Computed values

Mn₂F₃I (space group No. 8)
functional: r²SCAN+rVV10
remark: not the ground state
average electron effective mass: 0.44 m_0

ZnZr₃ (space group No. 194)
functional: r2SCAN
formation energy per atom: -0.1 eV atom⁻¹

NiPtH₆ (space group No. 148)
functional: PBEsol
remark: without LO-TO splitting
maximum zone-center phonon frequency (no LO-TO splitting): 1996 cm^-1

Al₂Ge₄O₁₁ (space group No. 2), lattice fixed to that of Al₂Si₄O₁₁
functional: SevenNet-l3i5+D3(BJ) (machine-learned potential)
remark: without LO-TO splitting
maximum zone-center phonon frequency (no LO-TO splitting): 1100 cm^-1